crystal, space group, case, functional, result
trigonal Ga₃PAsSb, P3m1, -1% [0001] uniaxial strain, PET-MAD-S 1.6 (machine-learned potential), "E_strain 0.999 meV per atom; uniaxial stress (+ tensile, − compressive) -1.288 GPa"
MnN, I4/mmm, -, DFT (PBEsol), net magnetic moment μ 0.00 μ_B/atom